vdW-DF3-opt1 run on AlB2-type ZrB2, Sb(Zr), 12.5% Sb finished: density of states within about 0.4 eV of the Fermi level = 0.161 states/eV per atom
HISS run on Sr2Ag2ZrS5 (C2/m), (010) face, 3.9 Å film (remark: doubtful: it includes the strain energy of another functional's geometry) finished: surface energy = 0.40 J/m2
optB88-vdW run on Ta2Nb3Ru5 (P2/m), Pb(Ta), 1 in 6 (remark: doubtful: it includes the strain energy of another functional's geometry) finished: substitution energy = 2.44 eV
HISS run on Ru4Rh (P-3m1), (10-11) face, 9.3 Å film finished: work function = 4.64 eV
r2SCAN meta-GGA run on RuNi3Al4 (Cmmm), Pt(Ru), 1 in 4 finished: substitution energy = -0.38 eV
HSE06 hybrid DFT run on Pb2HgO2Cl2 (C2/m), (110) surface, 11.0 Å film finished: theoretical smallest direct gap = 3.868 eV
HSE06 hybrid DFT run on Ca2IrB (R3m) finished: density of states within about 0.4 eV of the Fermi level = 0.490 states/eV per atom
TM run on Ca2Ir5B4 (Fmmm), Ni(Ir) (site 3 of 3), 1 in 15 finished: density of states within about 0.4 eV of the Fermi level = 0.283 states/eV per atom
PET-OMat-S (machine-learned potential) run on TaNb2WC4 (R3m) finished: lowest optical phonon at the zone centre (negative if imaginary) = 43.69 cm⁻¹
r2SCAN+SOC run on BaAu2Ga2 (I4/mmm) finished: density of states within about 0.4 eV of the Fermi level = 0.493 states/eV per atom
DFT (PBEsol) run on Sc8Sn3GeSe4 (R-3m) finished: volume = 21.6 Å³/atom
r2SCAN meta-GGA run on Cd4Zn4S7Te (Pm), Al(Zn) (site 1 of 4), 1 in 8 finished: lattice constant a = 9.686 Å, lattice constant b = 4.026 Å, lattice constant c = 9.725 Å, mean distance from the doped site to its 4 nearest neighbours = 2.300 Å, change in volume per atom = 1.258 %